{"formula": "barium calcium tungsten oxide", "sg": "R-3", "xc": "r²SCAN", "valence-band hole effective mass within the ab plane [mₑ]": 3.1, "hole effective mass along the c axis [mₑ]": 3.3}
{"formula": "BaNa2SiO4", "sg": "I-42m", "xc": "r²SCAN", "valence-band hole effective mass within the ab plane [mₑ]": 5.4, "hole effective mass along the c axis [mₑ]": 3.8}
{"formula": "Cu2PuBr8", "sg": "C2/m", "xc": "r²SCAN+rVV10", "mh* (5° from a) [mₑ]": 2.4, "mh* along b [mₑ]": 4.9, "m* of holes at 5° from the normal to (001) [mₑ]": 16}
{"formula": "ZnBi2O4", "sg": "P42/mbc", "xc": "r²SCAN", "hole effective mass along the c axis [mₑ]": 1.7}